Computed values

Task: estimate the r2SCAN result for Nd$_3$AlTi$_3$O$_{12}$(11$\bar{1}$) surface (P1).
Answer: E$_{surf}$ 1.3 J m⁻²

Task: estimate the PBE result for V$_7$Pt(210) surface (Pm$\bar{3}$).
Answer: E$_{surf}$ 2.6 J m⁻²

Task: estimate the r2SCAN+rVV10 result for the (11$\bar{1}$) surface plane of gudmundite (FeSbS) (spin-paired calculation).
Answer: E$_{surf}$ 1.4 J m⁻²

Task: estimate the r2SCAN result for La$_3$PtGe$_2$(100) surface (Pnma).
Answer: E$_{surf}$ 1.0 J m⁻²

Task: estimate the r2SCAN result for MgAu$_2$Ga(10$\bar{1}$2) surface (P6$_3$/mmc).
Answer: E$_{surf}$ 1.0 J m⁻²

Q: What does r2SCAN give for Hf$_2$Ir$_5$Au(112) surface (P4/mmm)?
A: The E$_{surf}$ is 2.5 J m⁻².

Task: estimate the PBE result for NbRh$_5$(10$\bar{1}$0) surface (P$\bar{6}$2m).
Answer: E$_{surf}$ 2.5 J m⁻²

Q: What does PBE give for the (010) surface of Ca2La7In3N3 (Cmmm)?
A: The E$_{surf}$ is 0.8 J m⁻².

Q: What does r2SCAN+rVV10 give for Ba$_3$MgSe$_2$S$_3$(21$\bar{3}$0) surface (P6$_3$/mcm)?
A: The E$_{surf}$ is 0.6 J m⁻².

Q: What does r2SCAN+rVV10 give for the (110) surface of La2IrAu (Fm-3m)?
A: The E$_{surf}$ is 0.9 J m⁻².

Task: estimate the r2SCAN+rVV10 result for the (10$\bar{1}$0) surface plane of YAH (yttrium orthoaluminate).
Answer: E$_{surf}$ 1.1 J m⁻²

Q: What does PBE give for Ni$_5$S$_8$(111) surface (F$\bar{4}$3m) (spin-paired calculation)?
A: The E$_{surf}$ is 0.5 J m⁻².